RPBE on r²SCAN+rVV10 geometries predicts that one Al atom on a free-standing 1H-WSe2 monolayer with an Se tetravacancy, two adjacent sites vacant in both the top and bottom faces (remark: not checked against measurements; leaving the opening costs more) has a penetration barrier through the sheet from the landing site of 0.69 eV and a penetration barrier through the sheet from the most stable site of 0.69 eV.
r²SCAN+rVV10 on rev-vdW-DF2 geometries gives an ordered monolayer of the phosphonic acid C4H11O3P (R-PO(OH)2 → RPO3H* + H*, R = butyl, H* on a surface anion) on bare monoclinic HfO2(001) (remark: not checked against measurements; a small difference, which magnifies errors; at one density or more, includes a rearrangement of the surface; at one density or more, protons moved, so the layer isn't quite the equation's product) a reaction energy per additional molecule as coverage goes from 2.53 to 3.79 nm⁻² (negative if favourable) of -3.0 eV.
RPBE + transition-state theory with a kT/h prefactor gives silicon dangling bond with two Si neighbors and one O neighbor, near the interface of a HfO2/SiO2 bilayer on Si(001) (0.5 Å into the Si from interface 4, the lower (001) face of Si against SiO2, total charge 0, reaction: Si• + H2 → Si-H + H) (remark: one path at one site in one model; the released atom ends up bonded, not free; the same calculation in HSE06 missed its lab check) a log₁₀ of the forward reaction rate (s⁻¹) including zero-point energy at 125 °C of 1.3 and a log₁₀ of the forward reaction rate (s⁻¹) including zero-point energy at 400 °C of 6.3.
r²SCAN+rVV10 predicts that a Si atom (in SiH3; bonded to 3 H, and to Si of the surface) of reacted Si2H6 (split into ClH3Si (with Cl from the slab, with no bond to the surface) and SiH3 (on Si)) on Si(100)-(2×1), with one Cl on each dimer atom (coverage 0.85 per nm²) (remark: other products may be lower) has a Si–H bond length of 1.48 angstrom, a Si–Si bond length to the surface of 2.36 angstrom and a height along the surface normal, measured from the adsorbate-free slab's topmost heavy atom of 0.3 angstrom.
DFT-LDA gives perovskite-phase SrHfO3 with Y occupying 1 of the Hf sites and F occupying 1 of the O sites in 8 formula units (most stable configuration found, fully relaxed, P1 symmetry, pseudocubic a ≤ b ≤ c, clamped single-domain values at 0 K) (remark: not checked against measurements) an a-axis large-signal dielectric constant κ for a ±1 MV/cm field swing of 29.9, an electric-field-induced polarisation at 1 MV/cm along the stiffer of the ±a directions of 2.55 μC/cm2, a stored energy density at 1 MV/cm along a (stiffer field polarity) of 1.28 J/cm³, an a-axis polarisation induced by a field of 1 MV/cm in the more polarisable sense of 2.56 μC/cm2 and a dielectric energy density under 1 MV/cm applied in the more polarizable sense along a of 1.28 J/cm³.
PBEsol on r²SCAN geometries predicts that sp²-bonded amorphous BN with a single Zn interstitial (charge +1, Fermi level at the gap centre, ⟨lowest-energy site⟩ averaged over the simulation cells) (remark: not checked against measurements; the glass is a bond-switching model; the glass settled further in some cells) has a formation energy in the Zn-rich limit (bulk Zn reference) of 0.93 eV and an E_sol (ref. free Zn atom) of -0.65 eV.
rev-vdW-DF2 gives Ru(CH3CH(CH2)CH3)Cl(CO)3 on Al-terminated RuAl(100) a Ru–Cl bond length in the adsorbate of 2.62 angstrom.
DFT (PBEsol) predicts that N migration by the interstitial mechanism in HfZrO4 (Pc) (an ordered alloy, path: the lowest for long-range travel along one line, charge +3) (remark: a rival form or path lies close; not checked against measurements) has a ΔVm (> 0 if the migration barrier rises under compression) of 0.3 Å³, a rate of change of the diffusion barrier with equibiaxial tensile strain in the (001) plane of 24 meV/% and a dE_m/dε (uniaxial stress ∥ [100], tensile ε > 0) of -76 meV/%.